First-principles data

## rhombohedral nickel(III) oxide (Ni₂O₃) in R3̄c, #167
r²SCAN results
largest atomic moment: 0.94 μB
magnetisation: 0.52 T
size of the spin polarisation at Fermi level: 100 %
lead of parallel spins over the best other order: 8 meV per magnetic atom